## Mg2Pd2In (space group Fdd2)
DFT-r2SCAN results
L* value: 87
a* (CIELAB colour): -1
color parameter b*: 5
metric chroma C*ab: 5

## Cs2Sc2US6 (space group C2/m)
r2SCAN+rVV10 shifted to the HSE06 gap results
calculated absorption edge offset above Eg: 0.15 eV
threshold energy for direct absorption of 10 per micrometer: 4.55 eV
α_direct at λ = 589 nm: 0.00 per μm
ideal PCE at 0.5 μm absorber thickness (direct transitions only): 8.6 %

## Rb3CdZn2F9 (space group P-3m1)
r2SCAN shifted to the HSE06 gap results
refractive index in the long-wavelength limit: 1.51
optical dielectric constant: 2.28
index of refraction at 589 nm: 1.52
birefringence Δn at long wavelengths: 0.000
optical anisotropy Δn (589 nm): 0.000
Abbe number Vd: 87

## MgRh5Ga4 (space group P4/mmm)
DFT-r2SCAN results
ρλ product along the least favorable axis: 30.8 ×10⁻¹⁶ Ω m²

## La(SH)3 (space group P63/m)
DFT-r2SCAN results
principal component of the electric field gradient at the lanthanum site: -4.08 ×10²¹ V/m²
electric field gradient asymmetry η at the lanthanum nucleus: 0.00
magnitude of the La quadrupole coupling constant: 20.3 MHz
highest ν_NQR(La): 4.36 MHz
principal component of the electric field gradient at the hydrogen site: 2.28 ×10²¹ V/m²
electric field gradient asymmetry η at the hydrogen nucleus: 0.01

## ZrTaCu (space group P4/nmm)
DFT-r2SCAN results
Bader partial charge averaged over Zr sites: 1.15 e
Bader partial charge averaged over Ta sites: -0.43 e
Bader partial charge averaged over Cu sites: -0.72 e

## PbSn2I6 (space group R-3m)
r2SCAN+rVV10 results
I 5p electron count per atom (filled states): 5.2
normalized first moment of the occupied I 5p projected density of states about the VBM: -2.06 eV

## Ca2EuCu2O4Cl2 (space group I4/mmm)
r2SCAN+U results
magnitude of the Cu quadrupole coupling constant: 8.51 MHz
highest ν_NQR(Cu): 4.27 MHz
principal component of the electric field gradient at the oxygen site: 7.96 ×10²¹ V/m²
electric field gradient asymmetry η at the oxygen nucleus: 0.26
magnitude of the O quadrupole coupling constant: 4.93 MHz
highest ν_NQR(O): 1.46 MHz

## Gd2Ni2Sn (space group Cmmm)
DFT-r2SCAN results
calculated E_gap: 0.0 eV

## Tl3CrS3 (space group P21/m)
r2SCAN+rVV10 results
principal component of the electric field gradient at the chromium site: -1.18 ×10²¹ V/m²
electric field gradient asymmetry η at the chromium nucleus: 0.93
magnitude of the Cr quadrupole coupling constant: 4.27 MHz
highest ν_NQR(Cr): 2.42 MHz

## Mg2PdAg5 (space group Pbam)
DFT-r2SCAN results
unscreened free-electron (Drude) plasma energy: 6.86 eV
lowest of the three principal unscreened plasma energies: 6.50 eV
lowest-energy plasmon: 7.54 eV
plasmonic figure of merit −ε′/ε″ at 633 nm: 3.2
solar energy absorption of an opaque layer: 18 %
visible light transmission (VLT) through a 10 nm film: 54 %

## calcite CaCO3
DFT-r2SCAN results
in-plane (ab) electron effective mass: 2.2 m_0
electron effective mass me* along the c direction: 1.9 m_0

## Pd5In2Ga (space group Pbam)
DFT-r2SCAN results
mean atomic volume: 16 Å3/atom

## TaPd9In2 (space group P4/mmm)
DFT-r2SCAN results
principal component of the electric field gradient at the indium site: 0.98 ×10²¹ V/m²
electric field gradient asymmetry η at the indium nucleus: 0.00
magnitude of the In quadrupole coupling constant: 18.2 MHz
highest ν_NQR(In): 3.03 MHz

## FeAuO3 (space group C2/m)
r2SCAN+U results
mean Bader basin volume V_Bader of Fe: 8.8 Å³
mean Bader basin volume V_Bader of Au: 16.0 Å³
mean Bader basin volume V_Bader of O: 12.5 Å³

## Hf3AuN (space group Cmcm)
DFT-r2SCAN results
shear modulus μ: 93.2 GPa
elastic modulus: 239 GPa
lateral contraction ratio ν: 0.28
theoretical density: 14.7 g/cm³
K: 184 GPa
universal elastic anisotropy (AU): 0.06